First-principles data

r2SCAN + T-matrix and Boltzmann transport run on wurtzite ZnO [P63mc], La on Zn's site, charge +1, no free-carrier scattering, 1e20 defects/cm³, averaged over directions (remark: this method missed its lab check on dopants that give free carriers; the defect's scattering is probably a little low) finished: κ_lat at 300 K with the defect modeled as a pure force-constant perturbation = 29.1 W/(m K)
ωB97M-V/SMD//B3LYP-D4 run on aqueous oxidation of the Ge-Ge bond of GeH3-GeH3 (a cluster model of germanium) by HO2⁻, oxidation by a one-step mechanism, 1 mol dm⁻³ etchant, 3 explicit water molecules added (remark: this method missed its lab check; probably too high, as this functional overestimates saddles with a long O-O bond) finished: electronic energy of the transition state relative to the separated reactants (2 Ge-O bonds form, Ge-Ge breaks, O-O breaks and H transfer) = 71.6 kJ/mol